Calculated properties

Q: What does TM give for wurtzite indium monoarsenide (P63mc)?
A: The formation energy is -0.17 eV per atom.
In the lab, InAs (cubic, F-43m) shows a formation enthalpy of -58 kJ/mol.

Q: What does mBEEF give for CoAu5Al2Bi2 (P3m1) (remark: doubtful: it includes the strain energy of another functional's geometry)?
A: The formation energy is -0.11 eV per atom.

Task: estimate the PET-OMat-S (machine-learned potential) result for InAl5PSb5 (P3m1).
Answer: formation energy -0.16 eV per atom

Q: What does rev-vdW-DF2 give for Mo2VSnSe8 (P3m1)?
A: The formation energy is -0.40 eV per atom.

Q: What does GGA-PBEsol give for Cd3Pb5O8 (Cm)?
A: The formation energy is -1.03 eV per atom.

Q: What does mBEEF give for MgBiSeS (R3m)?
A: The formation energy is -0.58 eV per atom.

Task: estimate the HSE result for Au3InSbBi (P21/m) (remark: doubtful: it includes the strain energy of another functional's geometry).
Answer: formation energy -0.05 eV per atom

Task: estimate the WC result for Mg2In6N (Fm-3m) (remark: doubtful: it includes the strain energy of another functional's geometry).
Answer: formation energy 0.16 eV per atom

Q: What does GAM give for Sn4FeAl2O (P-3m1) (remark: doubtful)?
A: The formation energy is 0.06 eV per atom.

Task: estimate the DFT-LDA result for MgPb2I6 (C2/m) (remark: doubtful: it includes the strain energy of another functional's geometry).
Answer: formation energy -1.09 eV per atom

Q: What does r²SCAN give for Cd2SnPbP3As (P1)?
A: The formation energy is -0.09 eV per atom.

Task: estimate the BEEF-vdW result for Sn3Pb3C4Ge2 (Pmm2).
Answer: formation energy 0.93 eV per atom